Simulation summary

HSE06 run on RbZn4P3 in R-3m, on the lattice of KZn4P3 finished: computed minimum vertical band gap = 1.220 eV
SCAN+rVV10 run on V4TiC5 in R-3m, +2% biaxial strain in the (0001) plane finished: density of electronic states g(E) within roughly 0.2 eV on either side of the Fermi level = 0.388 states/eV per atom